First-principles data

The (11$\bar{2}$0) facet of Mn$_{4}$AlC$_{2}$As (P$\bar{6}$m2, No. 187) (7.3 Å slab) was studied in HISS, where its calculated energy gap equals 0.00 eV.
Within rev-vdW-DF2, Sc2Se3 (P-3m1) is found to have a C13 of 13.35 GPa, a C33 of 40.47 GPa, a C44 of 3.97 GPa and a Poisson's ratio (Hill) of 0.313.
Ni substituting for Fe in MnFe2Co9 (P4/mmm) (12.5% Ni) was studied in r2SCAN+rVV10, where its density of states within about 0.4 eV of the Fermi energy equals 0.717 states/eV per atom, its spin polarization near E$_{F}$ equals -63.27 %, its net magnetic moment of the simulation cell (spin only) equals 99.67 Bohr magnetons and its maximum atom-resolved spin moment equals 3.621 Bohr magnetons.
MnFe2Ge (F-43m) was studied in DFT-PBEsol, where its frequency of the lowest Γ-point optical mode (negative values denote imaginary frequencies) equals 221.8 cm-1.
Within TM, the (11$\bar{2}$0) facet of InAsF$_{6}$ (R$\bar{3}$, No. 148) (15.2 Å slab) (remark: doubtful: it includes the strain energy of another functional's geometry) is found to have a surface formation energy of 0.13 J/m^2.
Within DFT (r2SCAN), the (001) facet of Ti$_{2}$NbPt$_{3}$ (Imma, No. 74) (17.7 Å slab) is found to have a net magnetic moment μ of 0.17 μB/atom.
Within DFT (r2SCAN), a V$_{\mathrm{Cs}}^{0}$ center (next to 2 As, 4 Ca, 4 Cs and 4 P) in Cs$_{2}$Ca$_{2}$PAs (P4mm, No. 99) (supercell size: 48 atoms) is found to have a net magnetic moment of the simulation cell (spin only) of 1 Bohr magnetons and a maximum atom-resolved spin moment of 0.061 Bohr magnetons.
A neutral Sn vacancy (site 1 of 2) in MgCd3Sn2O6 (Pm) (24-atom cell) was studied in HSE06+D3, where its calculated width of the largest electronic gap close to E$_{F}$ equals 1.114 eV and its calculated energy gap between occupied and unoccupied states equals 1.114 eV.
A Co$_{\mathrm{Cu}}$ center in Pd$_{7}$Cu (Fm$\bar{3}$m, No. 225) (site fraction 1/4) was studied in DFT-PBEsol, where its spin polarization near E$_{F}$ equals -15.65 % and its maximum atom-resolved spin moment equals 2.250 Bohr magnetons.
Within hybrid DFT (HSE06), the (100) facet of SrYSe$_{2}$F (P4/nmm, No. 129) (6.1 Å slab) is found to have an ionization potential (IP) of 5.11 eV.
MnIn (P4/mmm, No. 123) was studied in hybrid DFT (HSE06) (remark: doubtful), where its shear modulus (VRH average) equals 28.10 GPa, its modulus of elasticity (Hill average) equals 72.70 GPa, its C11 equals 96.91 GPa, its C12 equals 41.31 GPa, its C13 equals 36.15 GPa and its C33 equals 107.6 GPa.
A Li$_{\mathrm{i}}^{0}$ center in As$_{2}$SSe$_{2}$ (R$\bar{3}$m, No. 166) (pure-element reservoirs, 35-atom supercell) was studied in HSE06+D3(BJ) (remark: doubtful: it includes the strain energy of another functional's geometry), where its defect formation energy equals -1.12 eV.
The (010) surface of Hg5Se3Te2 (Imm2) (11.1 Å film) was studied in HSEsol, where its ionization potential (IP) equals 5.50 eV.
Within hybrid DFT (HSE06), Ti$_{3}$TaCo$_{4}$Si$_{4}$ (Pmm2, No. 25) is found to have a density of states within about 0.4 eV of the Fermi energy of 0.443 states/eV per atom.
The (101) surface of Y3AgZn2 (P4/mmm) (10.1 Å film) was studied in DFT (r2SCAN), where its electron work function equals 3.36 eV.
InSeF (C2/m, No. 12) was studied in HSE06+D3, where its calculated min. direct gap equals 2.465 eV.
The (100) surface of Pd5Se (C2/m) (3.8 Å film) was studied in hybrid DFT (HSE06) (remark: doubtful: it includes the strain energy of another functional's geometry), where its surface formation energy equals 1.39 J/m^2.
Cu5Al2 (R-3m) was studied in EAM (force field), where its shear modulus (VRH average) equals 56.91 GPa, its modulus of elasticity (Hill average) equals 151.7 GPa, its C11 equals 252.9 GPa, its C12 equals 108.3 GPa, its C13 equals 89.65 GPa and its C33 equals 276.7 GPa.
The (001) facet of CaSe$_{2}$O$_{5}$ (C2/c, No. 15) (13.4 Å slab) was studied in r2SCAN+D3(BJ), where its electron affinity equals 3.04 eV.
LaAuAsH (P3m1) was studied in DFT-PBEsol, where its bulk modulus B equals 89 GPa.
Within rev-vdW-DF2, a two-dimensional structure of GeSbTe (Pnna, No. 52) (2 ML) is found to have an ionization potential (IP) of 4.98 eV.
Within DFT (r2SCAN), a Cs$_{\mathrm{K}}$ center (next to 4 Ag, 4 As, 4 K and 3 Na) in K$_{3}$NaAg$_{2}$As$_{2}$ (Pm, No. 6) (site fraction 1/12) is found to have a lattice constant a of 6.240 angstrom, a cell length b of 5.894 angstrom, a unit cell dimension c of 6.413 angstrom, a mean dopant–neighbour distance over the 15 closest atoms of 3.745 angstrom and a ΔV/V (per-atom volumes) of 1.843 %.
Within WC, a neutral Na vacancy in NaLiPo (P4/nmm) (24-atom cell, from the pure elements) is found to have a defect formation energy of 2.28 eV.
A neutral Sr interstitial in Sr3PtPd8 (C2/m) (36-atom cell) was studied in vdW-DF2, where its density of states within about 0.4 eV of the Fermi energy equals 0.577 states/eV per atom.
Within hybrid DFT (HSE06), SmRh$_{2}$B$_{2}$C (I4/mmm, No. 139) is found to have a calculated energy gap of 0.00 eV.
The (110) surface of Cs2Zn2STe2 (C2/m) (8.2 Å film) was studied in hybrid DFT (HSE06), where its ionization potential (IP) equals 4.33 eV.
Within DFT (r2SCAN), a neutral Ag vacancy in CaYAgAl (F-43m) (32-atom cell, from the pure elements) is found to have a defect formation energy of 1.15 eV.
A two-dimensional structure of Ta$_{2}$S (P4/nmm, No. 129) (1-layer) was studied in HSE06+D3(BJ), where its density of states within about 0.2 eV of the Fermi energy equals 0.585 states/eV per atom.
A V$_{\mathrm{Cu}}^{0}$ center (site 3 of 4) in Pt$_{2}$NiCu$_{5}$ (Pmmm, No. 47) (pure-element reservoirs, 32-atom supercell) was studied in DFT (r2SCAN), where its defect formation energy equals 1.33 eV.
Within HISS, the (10$\bar{1}$0) facet of Sc$_{6}$ZnTe$_{2}$ (P$\bar{6}$2m, No. 189) (6.7 Å slab) is found to have a calculated energy gap of 0.00 eV.
Within AM05, a neutral Se vacancy (site 7 of 7) in Cd7HgSe7Te (Cm) (32-atom cell) is found to have a calculated width of the largest electronic gap close to E$_{F}$ of 0.776 eV and a calculated energy gap between occupied and unoccupied states of 0.776 eV.
Within hybrid DFT (HSE06), the (100) facet of SrLaAgSe$_{3}$ (P2$_{1}$/m, No. 11) (7.6 Å slab) is found to have a surface formation energy of 0.69 J/m^2.